First-principles data

Task: estimate the r2SCAN+rVV10 result for ClF3 on clean GaN(10-10) (coverage 1.01 per nm², reacted: split into Cl (on N) and 3 × F (on Ga), 3 Cl-F bonds opened).
Answer: shortest Cl-N bond length between adsorbate and surface 1.77 Å and shortest F-Ga bond length between adsorbate and surface 1.75 Å